PBEsol predicts that Cu4Rh2TiAl5 (No. 139) (remark: doubtful: the cell and its end members may not have kept one structure) has an energy of mixing from Cu2RhAl3 and Cu2RhTi3 in the P4/mmm structure of -56.75 meV/atom.